DFT results

compound & space group & case & functional & IP [eV] & experimental value \\
\hline
(100) monoclinic AlGa3Sc2N6 surface & C2/m & 13.6 Å thick layer & r2SCAN+SOC & 4.30 & - \\
(110) cubic AlIrTiMg surface & F-43m & 4.4 Å thick layer & HSE12 & 4.39 & - \\
(100) orthorhombic Zn2MgSe2Te surface & Imm2 & 8.3 Å thick layer & HISS & 6.63 & - \\
(010) monoclinic Al3InP4 surface & Cm & 9.8 Å thick layer & LDA & 5.76 & - \\
(010) monoclinic LaRb2CsF6 surface & C2/m & 7.0 Å thick layer & r2SCAN+SOC & 6.79 & - \\
(100) orthorhombic GaB2As2Sb surface & Imm2 & 7.1 Å thick layer & mBEEF & 5.01 & - \\
ScAlN2 & P3m1 & (11-20) surface, 8.3 Å film & PBEsol & 4.58 & - \\
(11-20) rhombohedral AlGa3P3Sb surface & R3m & 9.9 Å thick layer & LDA & 5.11 & - \\
ZnTe & Pmmn & (010) surface, 19.8 Å film & PBEsol & 5.04 & ZnTe (phase not stated): ionisation energy = 5.76 eV (photothreshold) \\
LiCaAs & Pnma & (001) surface, 7.8 Å film & LDA & 2.96 & - \\
PdTl2F6 & P-3m1 & (10-10) surface, 10.2 Å film & HISS & 8.42 & - \\
(110) orthorhombic CdCu2SiS2Te2 surface & Fmm2 & 5.8 Å thick layer & HSE06 & 6.29 & - \\